Simulation summary

## MgAl2O4 (space group Cmcm), Au substitutional on Mg, substituted fraction x = 1/10
DFT-LDA results
remark: doubtful: it includes the strain energy of another functional's geometry
ΔE_sub: 8.39 eV

## MnRuNiAl(110) surface (space group F-43m), 4.1-Å-thick slab
DFT (r2SCAN) results
near-Fermi-level density of states (DOS, window half-width ≈ 0.2 eV): 0.681 states/eV per atom
spin polarization near EF: 5.48 %
largest local spin magnetic moment μ_spin: 3.840 Bohr magnetons

## Hg2NbF6(10-10) surface (space group P-31m), 17.3-Å-thick slab
r2SCAN+D3(BJ)-ATM results
surface energy per unit area: 0.30 J m-2

## LaAuAs (space group P3m1)
vdW-DF-C09 results
near-Fermi-level density of states (DOS, window half-width ≈ 0.4 eV): 0.553 states/eV per atom

## CaLa2P (space group R-3m)
DFT (PBEsol) results
remark: without LO-TO splitting
ω_max(Γ): 277 cm⁻¹

## MgCoF4 (space group Cmmm), O substituting for F (next to 1 Co and 2 Mg), under +1% of biaxial strain in the (001) plane ({001} on the underlying tetragonal axes), 12.5% O
hybrid DFT (HSE06) results
remark: doubtful
calculated widest band gap in the vicinity of the Fermi level: 2.795 eV

## orthorhombic CuGeO3, 2D form, 1-layer
LDA+U results
remark: not the ground state
largest local spin magnetic moment μ_spin: 0.639 Bohr magnetons

## CoTi2Ge2 (space group P4/mbm)
DFT (r2SCAN) results
a-axis lattice constant: 6.082 Å
c: 3.941 Å
calculated density: 6.832 g/cm³
mean nearest-neighbour distance: 2.426 Å
separation of the closest pair of atoms: 2.333 Å

## Sn2GeSi3N8 (space group R3m), neutral N vacancy (next to 1 Ge and 3 Si), relative to the pure elements, supercell of 28 atoms
MACE-MPA-0+D3(BJ) (machine-learned potential) results
E_f: 3.11 eV

## RbK2Bi (space group P-6m2)
hybrid DFT (HSE06) results
calculated electronic band gap: 0.39 eV

## V3Al (space group Pm-3n), As substitutional on Al, 25% As doping
PBEsol+DMFT results
max. long-lived d moment (PM state): 0.349 Bohr magnetons
instantaneous d-shell moment (maximum over sites): 1.911 Bohr magnetons

## Sr2SiF8(001) surface (space group C2/m), 4.4-Å-thick slab
DFT (r2SCAN) results
E_vac − E_VBM: 8.26 eV

## In2Ga2SSe3 (space group Pm)
DD-r2SCANH results
calculated electronic band gap: 1.75 eV

## La2Ru2GeSi (space group P4mm), Pb substitutional on Si, substituted fraction x = 1/4
r2SCAN+SOC results
near-Fermi-level density of states (DOS, window half-width ≈ 0.4 eV): 0.670 states/eV per atom

## gittinsite (CaZrSi2O7), Ge substitutional on Si, substituted fraction x = 1/6
r2SCAN+rVV10 results
remark: doubtful: it includes the strain energy of another functional's geometry
ΔE_sub: 3.75 eV

## Ir10CoAu (space group C2/m)
vdW-DF-C09 results
near-Fermi-level density of states (DOS, window half-width ≈ 0.4 eV): 1.222 states/eV per atom

## Cu3AsS4 (space group P-43m)
DFT (PBEsol) results
near-Fermi-level density of states (DOS, window half-width ≈ 0.4 eV): 0.386 states/eV per atom

## Sc6RhAs2 (space group P-62m)
TM results
near-Fermi-level density of states (DOS, window half-width ≈ 0.2 eV): 1.342 states/eV per atom

## CaGeO3 wollastonite (space group P-1), Sn substituting for Ge (site 2 of 3), 1 in 6
DFT (r2SCAN) results
calculated widest band gap in the vicinity of the Fermi level: 3.795 eV
calculated energy gap between occupied and unoccupied states: 3.795 eV

## Pd2AgZn6(10-10) surface (space group P-62m), 12.8-Å-thick slab
DFT (PBEsol) results
surface energy per unit area: 1.30 J m-2

## Li4Mg2SiGe (space group Cmm2), neutral F in an interstitial position, relative to the pure elements, supercell of 32 atoms
DFT (r2SCAN) results
E_f: -3.81 eV

## Ag2GaSnSe4 (space group I-4)
DFT (r2SCAN) results
near-Fermi-level density of states (DOS, window half-width ≈ 0.4 eV): 0.309 states/eV per atom

## Rh2Co12NiPt (space group I4/mmm)
PET-OMat-S (machine-learned potential) results
B0: 151 GPa

## B4N3P (space group Amm2), Si substitutional on P, substituted fraction x = 1/8
hybrid DFT (HSE06) results
calculated widest band gap in the vicinity of the Fermi level: 0.207 eV
calculated energy gap between occupied and unoccupied states: 0.000 eV